Relaxed structures from a DFT study of these cases:
- an O vacancy with added 2 F near the interface of monoclinic HfO2(001) on amorphous SiO2
- an O vacancy near the interface of monoclinic HfO2(001) on amorphous SiO2

They can include metastable forms and reference structures, such as a clean host or a free molecule. Learned potentials proposed many of the starting structures, and made any amorphous part.

A periodic cell (F2Hf50O177Si39, charge +2), relaxed in HSE06:
268
Lattice="11.4649 0 0 0.1224 11.5557 0 0 0 26.6217" pbc="T T T"
O 10.486 1.833 0.103
O 0.536 4.072 0.051
O 2.883 8.634 0.101
O 7.938 8.837 0.113
O 3.439 11.305 0.11
O 1.199 6.721 0.224
O 6.114 4.133 0.301
O 2.776 2.277 0.523
O 0.591 9.288 0.529
O 7.45 0.245 0.631
O 9.641 5.273 0.557
Hf 5.684 11.393 0.645
O 5.471 6.983 0.768
Hf 3.555 6.766 0.908
Hf 9.992 9.006 0.964
Hf 0.774 2.223 1.211
Hf 7.723 4.488 1.224
Hf 9.119 0.788 1.398
Hf 4.694 3.178 1.375
Hf 0.124 5.579 1.58
Hf 2.397 10.086 1.562
Hf 6.814 7.998 1.671
O 1.175 0.298 1.792
O 8.283 2.686 1.804
O 3.576 4.894 1.753
O 5.817 9.721 1.88
O 10.616 7.344 2.009
O 5.453 1.449 2.369
O 10.12 10.688 2.414
O 0.894 3.767 2.543
O 7.74 6.16 2.469
O 3.268 8.342 2.582
O 10.804 1.744 2.735
O 8.604 8.67 2.718
O 6.285 4.027 2.816
O 3.832 10.955 2.812
O 1.641 6.272 2.852
O 3.533 2.85 3.246
O 8.139 0.558 3.293
O 10.339 5.124 3.269
O 1.256 9.738 3.327
O 5.89 7.584 3.501
Hf 0.316 11.544 3.647
Hf 7.119 2.283 3.657
Hf 2.601 4.614 3.676
Hf 9.482 6.966 3.697
Hf 4.815 9.336 3.74
Hf 3.951 1.047 4.025
Hf 10.831 3.337 4.138
Hf 1.752 7.918 4.143
Hf 8.651 10.294 4.089
Hf 6.311 5.686 4.152
O 1.915 0.801 4.413
O 8.824 3.051 4.495
O 4.306 5.408 4.46
O 6.632 10.043 4.456
O 11.206 7.61 4.559
O 5.841 1.31 5.043
O 1.282 3.616 5.105
O 8.206 5.919 5.13
O 10.53 10.53 5.071
O 3.627 8.246 5.175
O 11.121 1.448 5.332
O 6.569 3.776 5.378
O 2.041 6.045 5.414
O 8.915 8.376 5.368
O 4.351 10.703 5.375
O 3.574 2.007 5.941
O 8.263 11.28 5.937
O 10.478 4.302 5.998
O 5.945 6.577 6.057
O 1.368 8.867 6.065
Hf 1.568 1.725 6.264
Hf 8.454 4.053 6.321
Hf 3.923 6.357 6.326
Hf 10.82 8.609 6.34
Hf 6.267 10.966 6.278
Hf 9.88 0.421 6.694
Hf 5.297 2.755 6.694
Hf 0.748 5.028 6.748
Hf 7.687 7.346 6.778
Hf 3.111 9.667 6.764
O 2.049 11.397 7.019
O 8.905 2.22 7.115
O 4.301 4.522 7.12
O 11.181 6.753 7.142
O 6.678 9.116 7.109
O 6.174 1.057 7.668
O 1.632 3.336 7.724
O 10.867 10.282 7.675
O 8.55 5.652 7.797
O 3.974 7.928 7.777
O 0.057 1.3 7.948
O 6.979 3.641 7.984
O 2.397 5.921 8.017
O 9.33 8.206 8.013
O 4.775 10.532 7.951
O 8.8 0.102 8.525
O 4.315 2.478 8.581
O 11.197 4.717 8.714
O 6.63 7.042 8.702
O 2.229 9.43 8.757
Hf 7.85 1.882 8.876
Hf 3.269 4.183 8.927
Hf 5.65 8.816 8.927
Hf 1.072 11.116 8.872
Hf 10.253 6.499 9.025
Hf 4.673 0.616 9.276
Hf 2.46 7.485 9.342
Hf 9.365 9.862 9.302
Hf 0.09 2.837 9.371
Hf 7.06 5.202 9.405
O 2.654 0.464 9.561
O 0.458 7.592 9.566
O 7.385 9.549 9.729
O 9.556 2.507 9.835
O 5.008 4.947 9.848
O 11.231 10.118 10.241
O 6.559 0.861 10.283
O 1.956 3.211 10.328
O 8.884 5.417 10.438
O 4.343 7.8 10.449
O 0.422 0.957 10.532
O 7.258 3.318 10.539
O 5.166 10.245 10.526
O 2.701 5.64 10.626
O 9.54 7.92 10.684
O 4.273 1.588 11.117
O 8.965 10.953 11.139
F 0.091 5.996 11.249
O 11.199 3.511 11.435
Hf 2.272 1.198 11.503
O 6.619 6.132 11.527
O 2.079 8.414 11.536
Hf 9.161 3.619 11.61
Hf 4.632 5.904 11.601
Hf 11.343 8.309 11.611
Hf 7.091 10.468 11.586
Hf 6.077 2.221 11.799
Hf 10.614 0.005 11.872
Hf 1.397 4.558 11.914
Hf 4.029 9.455 11.966
O 2.843 10.928 12.02
Hf 8.371 7.019 12.19
O 7.451 8.718 12.41
O 4.878 3.895 12.52
O 1.631 7.64 12.661
O 10.974 9.856 12.723
O 9.578 1.616 12.832
O 7.135 0.678 12.895
O 2.446 2.879 12.86
O 7.583 3.072 13.046
O 9.276 5.038 13.03
O 10.388 7.253 13.146
O 4.182 7.666 13.116
O 5.408 10.527 13.098
O 0.728 0.655 13.158
O 2.947 5.501 13.207
O 4.727 1.602 13.618
Si 3.898 3.071 13.558
F 0.281 5.18 13.621
Si 8.192 1.695 13.671
Si 2.833 7.014 13.715
Si 10.105 5.923 14.121
Si 5.026 0.079 14.272
O 1.595 9.883 14.342
Si 0.833 11.341 14.517
O 8.561 6.75 14.566
O 3.871 11.088 15.036
O 3.795 3.539 15.052
O 10.786 11.073 15.076
O 2.311 7.465 15.153
O 8.151 1.692 15.285
O 6.123 0.235 15.413
O 10.474 5.354 15.607
Si 1.615 8.876 15.621
O 9.004 9.141 15.641
O 1.515 0.481 15.757
Si 8.432 7.646 15.932
O 11.544 8.708 16.051
Si 10.377 9.857 16.081
Si 6.854 1.397 16.266
Si 2.911 11.196 16.329
O 5.933 2.734 16.391
O 6.92 7.733 16.443
Si 4.556 3.605 16.477
O 4.755 5.186 16.695
O 2.482 9.672 16.737
O 9.266 6.959 17.145
Si 10.42 5.824 17.175
O 3.498 0.402 17.536
O 10.268 10.457 17.548
O 3.522 3.027 17.556
O 0.381 6.468 17.551
O 4.702 7.702 17.648
O 7.184 0.803 17.719
Si 6.217 8.281 17.799
O 6.477 9.865 17.829
Si 4.33 6.143 17.939
O 10.145 4.696 18.326
O 2.786 6.004 18.294
Si 3.131 1.724 18.416
Si 7.073 11.078 18.726
O 1.566 1.67 18.757
Si 1.335 6.379 18.851
Si 10.106 10.657 19.135
O 5.224 5.588 19.154
O 6.775 7.691 19.209
O 8.507 10.754 19.412
O 10.78 0.43 19.55
O 1.38 7.784 19.613
O 4.058 1.739 19.714
Si 10.829 4.411 19.809
O 0.75 5.247 19.836
O 5.942 11.324 19.843
Si 0.467 1.483 19.94
O 10.795 9.425 19.927
O 11.158 2.874 20.088
Si 6.279 6.402 20.055
O 7.526 5.459 20.376
Si 0.773 8.959 20.51
O 1.864 10.164 20.486
Si 4.885 0.766 20.7
O 9.9 4.858 21.051
O 1.266 1.02 21.286
O 5.495 6.764 21.434
O 5.951 1.669 21.497
Si 8.416 4.994 21.639
Si 2.266 11.242 21.64
O 3.869 11.551 21.588
O 5.278 4.147 21.955
O 0.586 8.495 22.053
O 7.805 3.576 22.2
Si 6.304 2.965 22.374
Si 5.063 5.65 22.527
O 8.35 6.163 22.778
O 3.566 5.773 23.06
O 1.779 10.589 23.063
Si 0.784 9.327 23.422
O 6.009 5.798 23.832
O 6.048 2.441 23.896
Si 7.391 6.569 24.031
O 10.817 9.816 23.967
O 10.124 0.692 24.337
O 7.109 8.132 24.279
O 11.263 2.966 24.412
O 1.693 4.714 24.354
Si 3.222 5.159 24.525
O 8.301 10.373 24.487
O 3.516 1.397 24.59
O 1.343 8.381 24.608
O 10.676 5.463 24.775
Si 9.82 10.751 24.799
Si 4.792 2.404 24.884
O 4.112 3.856 24.917
Si 0.332 4.348 25.061
Si 11.091 1.602 25.206
Si 7.284 9.394 25.286
O 8.109 5.996 25.38
O 1.119 1.062 25.701
O 3.475 6.207 25.675
O 5.955 10.188 25.7
Si 9.668 6.179 25.801
Si 2.758 1.073 25.985
O 10.132 7.686 26.027
Si 1.385 8.202 26.201
O 5.192 1.805 26.363
O 9.973 10.753 26.423

A periodic cell (F2Hf50O177Si39, charge +2), relaxed in HSE06:
268
Lattice="11.4649 0 0 0.1224 11.5557 0 0 0 26.6217" pbc="T T T"
O 10.5 1.82 0.111
O 0.539 4.064 0.058
O 2.89 8.627 0.11
O 7.948 8.83 0.118
O 3.452 11.301 0.114
O 1.194 6.72 0.222
O 6.138 4.127 0.308
O 2.791 2.271 0.534
O 0.602 9.287 0.533
O 7.461 0.236 0.643
O 9.65 5.273 0.553
Hf 5.694 11.386 0.663
O 5.471 6.977 0.786
Hf 3.556 6.762 0.936
Hf 10.006 8.998 0.969
Hf 0.79 2.215 1.216
Hf 7.747 4.476 1.23
Hf 9.134 0.773 1.403
Hf 4.717 3.173 1.385
Hf 0.138 5.572 1.582
Hf 2.412 10.081 1.565
Hf 6.83 7.985 1.674
O 1.192 0.29 1.799
O 8.303 2.672 1.812
O 3.596 4.88 1.763
O 5.84 9.71 1.891
O 10.632 7.335 2.015
O 5.474 1.441 2.38
O 10.14 10.677 2.423
O 0.915 3.76 2.548
O 7.758 6.15 2.472
O 3.288 8.339 2.59
O 10.825 1.735 2.743
O 8.621 8.658 2.727
O 6.306 4.015 2.821
O 1.67 6.268 2.842
O 3.856 10.948 2.81
O 8.16 0.545 3.301
O 3.555 2.84 3.258
O 10.359 5.112 3.271
O 1.276 9.728 3.331
O 5.912 7.574 3.51
Hf 7.142 2.271 3.661
Hf 2.62 4.603 3.68
Hf 9.502 6.955 3.702
Hf 4.838 9.326 3.744
Hf 0.336 11.534 3.654
Hf 3.975 1.035 4.031
Hf 10.858 3.325 4.144
Hf 1.772 7.909 4.147
Hf 8.675 10.281 4.096
Hf 6.332 5.675 4.154
O 1.94 0.783 4.421
O 8.851 3.037 4.498
O 4.328 5.398 4.462
O 6.657 10.03 4.462
O 11.228 7.595 4.565
O 5.867 1.294 5.049
O 1.307 3.601 5.112
O 8.227 5.905 5.129
O 10.556 10.515 5.08
O 3.65 8.231 5.181
O 11.147 1.433 5.339
O 6.594 3.758 5.377
O 2.061 6.032 5.41
O 8.941 8.361 5.381
O 4.374 10.688 5.379
O 3.602 1.99 5.949
O 8.289 11.263 5.945
O 10.504 4.29 6.006
O 5.969 6.562 6.062
O 1.392 8.855 6.065
Hf 1.595 1.706 6.27
Hf 8.48 4.035 6.319
Hf 3.946 6.348 6.324
Hf 6.292 10.949 6.282
Hf 10.847 8.59 6.35
Hf 9.91 0.397 6.701
Hf 5.332 2.732 6.693
Hf 0.774 5.017 6.756
Hf 7.709 7.33 6.779
Hf 3.136 9.649 6.771
O 2.081 11.38 7.036
O 8.941 2.2 7.117
O 4.339 4.506 7.115
O 6.7 9.098 7.11
O 11.207 6.743 7.154
O 6.208 1.036 7.67
O 1.665 3.32 7.726
O 10.897 10.257 7.691
O 8.577 5.64 7.783
O 4.003 7.914 7.784
O 0.09 1.276 7.954
O 7.018 3.622 7.979
O 2.431 5.91 8.004
O 9.352 8.187 8.041
O 4.8 10.514 7.954
O 8.834 0.076 8.529
O 4.353 2.457 8.584
O 11.247 4.708 8.729
O 6.67 7.028 8.71
O 2.231 9.392 8.757
Hf 7.887 1.859 8.875
Hf 3.325 4.17 8.908
Hf 5.686 8.797 8.931
Hf 1.093 11.09 8.887
Hf 10.251 6.479 9.039
Hf 4.699 0.595 9.28
Hf 2.481 7.459 9.347
Hf 9.391 9.84 9.328
Hf 0.131 2.818 9.366
Hf 7.121 5.182 9.403
O 2.687 0.417 9.583
O 0.476 7.51 9.616
O 7.407 9.559 9.722
O 9.606 2.455 9.84
O 5.071 4.929 9.85
O 6.581 0.85 10.281
O 2.026 3.156 10.311
O 11.265 10.076 10.267
O 8.963 5.313 10.38
O 0.453 0.929 10.547
O 7.296 3.289 10.523
O 4.38 7.775 10.454
O 5.18 10.238 10.523
O 2.765 5.593 10.58
O 9.571 7.856 10.774
O 4.306 1.552 11.135
O 8.99 10.955 11.139
O 11.264 3.53 11.403
Hf 2.306 1.155 11.519
F 0.256 6.025 11.464
O 2.122 8.399 11.52
Hf 9.207 3.603 11.577
Hf 4.694 5.91 11.589
O 6.685 6.11 11.556
Hf 11.36 8.267 11.647
Hf 7.098 10.516 11.571
Hf 6.106 2.229 11.796
Hf 1.524 4.484 11.853
Hf 10.76 11.531 11.894
Hf 4.067 9.445 11.976
O 2.859 10.901 12.064
Hf 8.303 7.065 12.419
O 7.401 8.773 12.387
O 4.902 3.891 12.509
O 1.694 7.772 12.737
O 10.947 9.815 12.746
O 9.609 1.607 12.84
O 7.159 0.702 12.892
O 2.489 2.858 12.873
O 7.62 3.092 13.025
O 9.417 4.962 13.056
O 2.981 5.544 13.149
O 4.252 7.676 13.135
O 5.414 10.558 13.106
O 0.733 0.644 13.181
O 10.471 7.191 13.327
O 4.756 1.616 13.648
Si 3.941 3.074 13.57
Si 8.22 1.718 13.67
F 0.464 4.998 13.719
Si 2.886 7.042 13.713
Si 10.45 5.72 14.013
Si 5.035 0.087 14.298
O 8.11 6.886 14.409
O 1.602 9.905 14.369
Si 0.828 11.348 14.554
O 3.836 3.617 15.038
O 3.881 11.111 15.073
O 10.78 11.063 15.102
O 2.333 7.467 15.153
O 8.158 1.725 15.284
O 6.145 0.25 15.424
O 8.987 9.103 15.536
O 10.424 5.33 15.565
Si 1.617 8.877 15.626
O 1.51 0.495 15.788
Si 8.258 7.667 15.811
O 11.544 8.694 16.037
Si 10.341 9.803 16.048
Si 6.862 1.426 16.27
O 5.938 2.764 16.391
Si 2.903 11.201 16.356
Si 4.568 3.643 16.484
O 6.806 7.858 16.452
O 4.76 5.217 16.753
O 2.474 9.674 16.751
O 9.093 6.897 16.988
Si 10.291 5.831 17.122
O 3.508 3.034 17.52
O 0.224 6.512 17.541
O 10.157 10.342 17.533
O 3.47 0.406 17.576
O 7.178 0.839 17.73
O 4.613 7.748 17.684
Si 6.127 8.343 17.827
O 6.384 9.926 17.877
Si 4.242 6.187 17.955
O 2.671 6.031 18.184
O 10.034 4.69 18.265
Si 3.099 1.757 18.41
O 1.529 1.731 18.73
Si 7.033 11.127 18.747
Si 1.232 6.38 18.798
Si 10.052 10.631 19.109
O 5.062 5.663 19.236
O 6.697 7.72 19.218
O 10.766 0.407 19.428
O 8.464 10.777 19.427
O 1.298 7.756 19.609
O 4.009 1.799 19.721
Si 10.74 4.395 19.738
O 0.678 5.203 19.749
Si 0.405 1.486 19.877
O 10.738 9.427 19.948
O 5.911 11.398 19.864
O 11.046 2.851 20.024
Si 6.192 6.444 20.078
O 7.434 5.474 20.356
Si 0.719 8.945 20.51
O 1.819 10.143 20.47
Si 4.822 0.815 20.707
O 9.831 4.876 20.981
O 1.181 1.008 21.232
O 5.87 1.705 21.535
O 5.477 6.817 21.49
O 3.674 0.023 21.562
Si 8.358 5.012 21.596
Si 2.199 11.247 21.607
O 5.253 4.188 21.986
O 0.557 8.482 22.056
O 7.775 3.589 22.17
Si 6.274 2.997 22.39
Si 5.047 5.688 22.567
O 8.318 6.173 22.746
O 1.725 10.604 23.04
O 3.552 5.801 23.101
Si 0.761 9.323 23.42
O 6.066 2.474 23.919
O 6.001 5.819 23.867
Si 7.394 6.581 24.024
O 10.792 9.79 23.977
O 10.143 0.679 24.342
O 7.125 8.145 24.276
O 11.258 2.96 24.42
O 1.702 4.689 24.367
O 8.292 10.395 24.506
O 3.536 1.401 24.6
Si 3.22 5.157 24.554
O 1.351 8.396 24.608
O 10.693 5.464 24.775
Si 9.818 10.747 24.81
Si 4.807 2.412 24.903
O 4.12 3.86 24.945
Si 0.335 4.339 25.068
Si 11.103 1.593 25.212
Si 7.287 9.397 25.297
O 8.129 6.003 25.36
O 1.136 1.064 25.706
O 3.465 6.201 25.707
O 5.955 10.179 25.719
Si 9.681 6.182 25.797
Si 2.775 1.071 25.992
O 10.146 7.686 26.03
Si 1.394 8.201 26.201
O 5.208 1.802 26.378
O 9.979 10.748 26.434

A periodic cell (F2Hf50O177Si39, charge +1, net moment 1 μB), relaxed in HSE06:
268
Lattice="11.4649 0 0 0.1224 11.5557 0 0 0 26.6217" pbc="T T T"
O 0.523 4.074 0.043
O 10.479 1.829 0.093
O 2.872 8.641 0.07
O 7.935 8.848 0.113
O 3.437 11.312 0.095
O 1.196 6.717 0.221
O 6.108 4.147 0.296
O 2.761 2.287 0.504
O 0.581 9.285 0.509
O 7.446 0.261 0.61
O 9.631 5.274 0.554
O 5.472 7.013 0.729
Hf 5.678 11.409 0.655
Hf 3.561 6.782 0.89
Hf 9.985 9.012 0.964
Hf 0.764 2.229 1.21
Hf 7.714 4.496 1.229
Hf 9.107 0.798 1.398
Hf 4.686 3.193 1.373
Hf 2.387 10.092 1.543
Hf 0.115 5.582 1.583
O 3.579 4.918 1.742
Hf 6.811 8.001 1.674
O 1.166 0.306 1.772
O 8.278 2.695 1.801
O 5.829 9.736 1.876
O 10.608 7.349 2.002
O 5.444 1.456 2.354
O 10.106 10.695 2.394
O 0.885 3.772 2.535
O 7.728 6.168 2.464
O 3.26 8.35 2.551
O 10.795 1.749 2.731
O 8.599 8.673 2.723
O 6.275 4.031 2.814
O 3.825 10.963 2.785
O 1.627 6.27 2.851
O 3.52 2.864 3.216
O 8.122 0.564 3.28
O 10.324 5.129 3.26
O 1.239 9.745 3.288
O 5.864 7.585 3.478
Hf 0.188 0 3.642
Hf 7.115 2.297 3.667
Hf 2.596 4.628 3.681
Hf 9.477 6.973 3.707
Hf 4.811 9.351 3.728
Hf 3.943 1.061 4.011
Hf 10.826 3.35 4.145
Hf 1.741 7.933 4.127
Hf 8.643 10.305 4.093
Hf 6.299 5.696 4.164
O 1.905 0.816 4.39
O 8.821 3.054 4.495
O 4.297 5.408 4.469
O 6.629 10.031 4.46
O 11.197 7.605 4.555
O 5.834 1.327 5.03
O 10.518 10.556 5.05
O 1.275 3.649 5.093
O 8.2 5.933 5.124
O 3.617 8.268 5.147
O 11.117 1.467 5.332
O 4.357 10.74 5.34
O 6.569 3.791 5.376
O 2.038 6.076 5.419
O 8.922 8.389 5.384
O 3.561 2.058 5.889
O 8.253 11.304 5.926
O 10.474 4.32 5.994
O 5.938 6.61 6.043
O 1.345 8.928 5.978
Hf 1.56 1.76 6.258
Hf 8.451 4.059 6.334
Hf 3.909 6.375 6.348
Hf 10.82 8.613 6.349
Hf 6.259 10.973 6.283
Hf 9.871 0.429 6.701
Hf 5.277 2.767 6.693
Hf 3.09 9.7 6.717
Hf 0.744 5.06 6.768
Hf 7.685 7.351 6.796
O 2.072 11.466 7.002
O 8.895 2.224 7.122
O 4.322 4.55 7.129
O 6.708 9.143 7.125
O 11.178 6.779 7.156
O 6.164 1.07 7.659
O 1.616 3.353 7.714
O 3.98 7.975 7.749
O 10.844 10.289 7.652
O 8.534 5.646 7.787
O 4.769 10.544 7.928
O 0.047 1.312 7.954
O 6.959 3.635 7.981
O 2.408 5.939 8.029
O 9.32 8.196 8.065
O 8.782 0.091 8.539
O 4.246 2.464 8.53
O 2.127 9.438 8.544
O 11.177 4.725 8.706
O 6.614 7.036 8.678
Hf 7.833 1.876 8.886
Hf 3.257 4.217 8.943
Hf 5.644 8.827 8.932
Hf 1.059 11.144 8.859
Hf 10.248 6.502 9.081
Hf 4.656 0.624 9.28
Hf 9.353 9.855 9.345
Hf 0.098 2.861 9.392
Hf 7.015 5.194 9.391
Hf 2.487 7.615 9.356
O 2.653 0.378 9.626
O 0.471 7.549 9.563
O 9.548 2.524 9.829
O 7.376 9.495 9.786
O 4.986 4.929 9.871
O 11.225 10.15 10.202
O 6.537 0.849 10.276
O 1.937 3.291 10.326
O 8.824 5.42 10.422
O 4.407 7.76 10.399
O 0.419 0.978 10.549
O 7.252 3.309 10.53
O 5.116 10.24 10.516
O 2.683 5.698 10.667
O 9.634 7.89 10.791
O 4.26 1.681 11.06
O 2.113 8.773 11.114
F 11.312 5.965 11.218
O 8.946 10.917 11.183
O 11.2 3.537 11.436
Hf 2.264 1.249 11.531
O 6.601 6.175 11.52
Hf 9.169 3.607 11.586
Hf 4.579 5.94 11.626
Hf 0.17 8.26 11.586
Hf 7.045 10.426 11.631
Hf 6.06 2.223 11.8
Hf 3.846 9.455 11.9
Hf 10.749 11.492 11.866
Hf 1.366 4.694 11.959
Hf 8.334 6.983 12.131
O 2.97 11.125 12.249
O 4.93 3.908 12.527
O 7.489 8.7 12.47
O 11.051 9.769 12.678
O 9.589 1.6 12.8
O 2.432 2.931 12.842
O 1.325 6.982 12.797
O 7.13 0.69 12.881
O 7.629 3.089 13.033
O 9.275 5.144 12.972
O 3.952 7.663 13.015
O 5.413 10.507 13.086
O 0.693 0.63 13.172
O 3.078 5.376 13.293
Si 3.886 3.134 13.54
O 4.722 1.63 13.571
Si 8.209 1.69 13.639
O 10.735 7.207 13.65
F 0.143 4.868 13.741
Si 2.666 6.903 13.696
Si 5.008 0.091 14.211
Si 10.137 5.738 14.228
O 1.617 9.816 14.339
Si 0.853 11.283 14.502
O 8.709 6.809 14.553
O 3.876 11.137 15.037
O 3.779 3.459 15.079
O 10.803 11.008 15.053
O 2.365 7.429 15.194
O 8.164 1.689 15.258
O 6.11 0.255 15.364
Si 1.683 8.838 15.644
O 10.302 5.084 15.712
O 1.496 0.418 15.772
O 9.068 9.138 15.758
Si 8.523 7.637 15.974
Si 10.455 9.859 16.142
Si 6.857 1.389 16.222
O 0.168 8.728 16.181
Si 2.932 11.189 16.328
O 5.955 2.736 16.399
O 6.996 7.678 16.45
Si 4.562 3.578 16.477
O 4.747 5.166 16.675
O 2.575 9.65 16.731
Si 10.397 5.682 17.23
O 9.329 6.899 17.174
O 0.408 6.271 17.498
O 3.479 0.406 17.557
O 3.549 3.03 17.596
O 4.749 7.675 17.629
O 10.342 10.543 17.574
O 7.194 0.781 17.674
Si 6.263 8.248 17.785
O 6.517 9.832 17.811
Si 4.355 6.124 17.923
O 2.818 6.016 18.332
Si 3.13 1.725 18.437
O 10.118 4.634 18.447
Si 7.089 11.072 18.689
O 1.562 1.702 18.789
Si 1.334 6.338 18.826
O 5.268 5.559 19.125
O 6.808 7.668 19.206
Si 10.121 10.701 19.156
O 8.518 10.774 19.399
O 1.288 7.78 19.519
O 10.777 0.47 19.616
O 4.045 1.72 19.746
O 5.954 11.322 19.805
Si 10.854 4.401 19.91
O 0.766 5.25 19.875
Si 0.498 1.487 19.997
Si 6.303 6.376 20.045
O 10.783 9.46 19.952
O 11.216 2.881 20.233
O 7.554 5.444 20.389
Si 0.761 8.941 20.484
O 1.887 10.118 20.469
Si 4.903 0.739 20.693
O 9.924 4.866 21.143
O 1.322 0.974 21.306
O 5.496 6.737 21.412
O 5.966 1.646 21.496
Si 2.306 11.183 21.633
O 3.911 11.484 21.579
Si 8.419 4.994 21.675
O 5.279 4.129 21.945
O 0.593 8.455 22.024
O 7.804 3.571 22.219
Si 6.304 2.948 22.374
Si 5.056 5.633 22.513
O 8.328 6.174 22.797
O 3.554 5.759 23.035
O 1.813 10.524 23.049
Si 0.783 9.288 23.399
O 5.989 5.795 23.826
O 6.039 2.433 23.893
O 10.821 9.814 23.924
Si 7.363 6.575 24.048
O 10.123 0.684 24.321
O 1.675 4.722 24.343
O 7.075 8.134 24.292
O 11.254 2.963 24.406
Si 3.206 5.162 24.51
O 8.305 10.354 24.467
O 3.507 1.4 24.579
O 1.316 8.34 24.591
O 10.652 5.456 24.768
Si 9.825 10.737 24.779
Si 4.779 2.407 24.88
O 4.1 3.859 24.894
Si 0.316 4.348 25.056
Si 11.084 1.595 25.197
Si 7.276 9.404 25.29
O 8.089 5.999 25.39
O 1.113 1.051 25.678
O 3.467 6.215 25.652
O 5.954 10.21 25.697
Si 9.654 6.18 25.801
Si 2.747 1.077 25.975
O 10.12 7.686 26.017
Si 1.373 8.193 26.19
O 5.181 1.82 26.358
O 9.977 10.741 26.398
